Crystal; Case; Theory; Result
gaseous PBr⁺; doublet, cation of: phosphorus monobromide; ωB97X-D3(BJ); d(P–Br) 2.042 Å
gaseous PBr3; name: phosphorus tribromide; ωB97X-D3(BJ); "P–Br distance (center to ligand) 2.206 Å; smallest Br–P–Br bond angle 100 °; maximum Br-P-Br angle 101 °"